DFT results

| compound | symmetry | system | theory | cubic forces at classical thermal displacements percent of harmonic | four phonon percent of heat carrying phonons scattering | tunnelling percent of conductivity |
|---|---|---|---|---|---|---|
| ErSCl | Pmmn, no. 59 | at 300 K | r²SCAN+rVV10 | 19 | 17 | 2 |